Simulation summary

| Compound | Space group | Case | Functional | Remark | Result | experiment |
|---|---|---|---|---|---|---|
| HfW₄Zr | F-43m, no. 216 | - | MACE-MPA-0 (machine-learned potential) | - | bulk modulus B 242 GPa | - |
| Ba2FeBiO6 | Fm-3m | (110) surface, 5.8 Å film | hybrid DFT (HSE06) | not the ground state | total magnetic moment per atom 0.30 μ_B/atom | - |
| Cu₃La₂Si | P6₃/mmc, no. 194 | V_Cu⁰ center, 36-atom simulation cell, with respect to the elemental phases | DFT (r2SCAN) | - | formation energy 0.66 eV | - |
| FeSeS | P21/c | - | hybrid DFT (HSE06) | - | a 5.778 angstrom; b lattice parameter 5.599 angstrom; c 5.774 angstrom; D_calc 6.151 g/cm3; mean nearest-neighbor separation 2.271 angstrom; β (conventional cell) 105.3 degrees | - |
| NbPd₂Zr₃ | - | (110) slab, roughly 10 Å in thickness, corresponding to a {110} face of the cubic parent | hybrid DFT (HSE06) | - | vacuum work function 3.93 eV | - |
| IrMgO₄ | Pnc2, no. 30 | P_O center (next to 2 Ir and 1 Mg), 1/16 substitution | DFT (r2SCAN) | - | a 5.205 angstrom; b lattice parameter 4.493 angstrom; c 5.645 angstrom; average distance from the dopant site to its 3 nearest neighbors 1.986 angstrom; relative variation of the volume per atom 3.915 % | - |
| Pd₅ScZn₄ | P4/mmm, no. 123 | (110)-oriented surface, 6.7 Å slab | hybrid DFT (HSE06) | doubtful: it includes the strain energy of another functional's geometry | surface energy per unit area 1.13 J/m² | - |
| In3Ga2PAs4 | Cm | neutral Ga-on-In antisite (next to 2 As and 2 P), 30-atom cell, from the pure elements | DFT (r2SCAN) | - | formation energy -0.05 eV | - |
| stillwellite-type lead borophosphate | - | V_O⁰ center (next to 1 P), 24-atom host supercell | r2SCAN+rVV10 | - | theoretical widest band gap in the vicinity of the Fermi level 3.892 eV; theoretical occupied-unoccupied gap 3.892 eV | - |
| Pd2Au8Ag | C2/m | (001) surface, 12.3 Å film | hybrid DFT (HSE06) | - | vacuum work function 4.84 eV | - |
| Ag₄Au₅In₂ | Pbam, no. 55 | (100)-oriented surface, 10.5 Å slab | DFT (PBEsol) | - | surface energy per unit area 0.99 J/m² | - |
| ScOsGe | P-62m | (10-10) surface, 6.0 Å film | r2SCAN+SOC | doubtful: it includes the strain energy of another functional's geometry | surface energy per unit area 2.28 J/m² | - |
| Ba2Pt8As | Cm | neutral Pt vacancy (next to 1 As and 7 Pt), 33-atom cell | DFT (r2SCAN) | - | density of states within about 0.4 eV of the Fermi energy 0.514 states/eV per atom | - |
| Ir₂Si₂U | I4/mmm, no. 139 | V_U⁰ center, 30-atom host supercell | SOGGA11 | - | density of states within about 0.4 eV of the Fermi energy 1.183 states/eV per atom; spin polarisation in the vicinity of the Fermi level 13.36 %; net spin magnetisation per cell 3.143 μB; largest single-site spin moment (m_max) 1.771 μB | - |
| Au₄Ca₃ | R-3, no. 148 | Zn_Au center (site 1 of 3), 1/16 substitution | HISS | - | density of states within about 0.4 eV of the Fermi energy 0.352 states/eV per atom | - |
| Nb₅S₄ | I4/m, no. 87 | (101)-oriented surface, 9.3 Å slab | DFT (PBEsol) | - | vacuum work function 3.72 eV | - |
| AlAs₄GaSc₂ | Amm2, no. 38 | - | LAK | - | electron effective mass 0.43 m0 | - |
| AuPd₂Si₄ | R-3m, no. 166 | Pd_Si⁰ center (6-fold site), 28-atom host supercell | hybrid DFT (HSE06) | - | density of states within about 0.4 eV of the Fermi energy 0.287 states/eV per atom | - |
| Ba₃O₉W₂ | R-3c, no. 167 | - | DFT (PBEsol) | - | ΔH_f -2.74 eV/atom | - |
| Ge₃Mo₅Si₃Ti₅ | Cm, no. 8 | Hf_Ti center (next to 2 Ge, 2 Mo, 3 Si and 4 Ti), 1/10 substitution | N12 | - | density of states within about 0.4 eV of the Fermi energy 0.609 states/eV per atom | - |
| Hf₃SSe₃Te₂ | P3m1, no. 156 | Cl_S center, 1/4 substitution | rVV10 | - | ΔE_sub 0.16 eV | - |
| ZrTi2Mn | P4/mmm | (110) surface, 4.2 Å film | DFT (r2SCAN) | - | density of states within about 0.2 eV of the Fermi energy 1.096 states/eV per atom | - |
| AuAlSeS | Cm | - | MACE-MPA-0 (machine-learned potential) | - | modulus of rigidity (Hill average) 22.84 GPa; Young's modulus (Voigt–Reuss–Hill average) 61.86 GPa; maximum phonon frequency at Γ (simulation cell) 399.5 1/cm; ΔH_mix relative to AuAlS₂ (R-3m) and AuAlSe₂ (R-3m) 3.704 meV per atom; ν_VRH 0.354; polycrystalline longitudinal sound velocity 3.963 km/s | - |
| IrGa4Al | I4/mcm | Ag substituting for Ir, 25% Ag | DFT (PBEsol) | doubtful: the k-mesh, or the interpolation on it, may be too coarse | density of states within about 0.4 eV of the Fermi energy 0.322 states/eV per atom | - |
| As₃Co₃NiS₅ | R3, no. 146 | - | hybrid DFT (HSE06) | - | density of states within about 0.4 eV of the Fermi energy 0.436 states/eV per atom | - |
| CaCuTe₃Y | P2₁/m, no. 11 | (010)-oriented surface, 8.4 Å slab | BLYP | doubtful: it includes the strain energy of another functional's geometry | surface energy per unit area 0.42 J/m² | - |
| FeIn₄N₄Ti₇ | P-6m2, no. 187 | two widely spaced dopants | rMS-RPBEl | doubtful: it includes the strain energy of another functional's geometry | E_int of the pair (< 0 for attraction) -0.085 eV | - |
| Ga3NP2 | Imm2 | - | r2SCAN+D3(BJ)-ATM | - | theoretical widest band gap in the vicinity of the Fermi level 0.717 eV; theoretical occupied-unoccupied gap 0.717 eV | - |
| AgAu₆CdMn | Cm, no. 8 | - | SOGGA | - | theoretical band gap 0.00 eV | - |
| W2Mo2STe7 | P3m1 | - | r2SCAN+rVV10 | - | a 3.487 angstrom; c 28.01 angstrom | - |
| Zr₂Si (dizirconium silicide) | I4/mcm, no. 140 | Na_Si center, 1/8 substitution | r2SCAN+SOC | - | ΔE_sub 5.11 eV | - |
| LuPO₄ (lutetium phosphate) | I4₁/a, no. 88 | (001)-oriented surface, 8.2 Å slab | hybrid DFT (HSE06) | - | theoretical smallest direct gap 6.629 eV | bulk LuPO4 (I41/amd): band gap 8.27 eV (approximate) |